orthorhombic MgCu2SiS2Se2 [Fmm2] / optPBE-vdW / B0 64 GPa
tetragonal Fe4Co2SnSi [P-4m2] / DFT (PBEsol) / B0 215 GPa
orthorhombic Fe6Ni8AlGa [Cmmm] / DFT (PBEsol) / B0 200 GPa
tetragonal Lu2BiO2 [I4/mmm] / DFT (PBEsol) / B0 79 GPa
monoclinic Zr2SeS [Pc] / GFN1-xTB (tight binding) / B0 60 GPa
tetragonal MgAg2SiTe4 [I-42m] / DFT (PBEsol) / B0 47 GPa
monoclinic PtCu4Ag [C2/m] / EAM (force field) (remark: doubtful: it relaxed to a cell whose proportions differ from the given one's by over 8%) / B0 108 GPa
monoclinic BaHfP2 [C2/m] / PET-OMat-S (machine-learned potential) / B0 74 GPa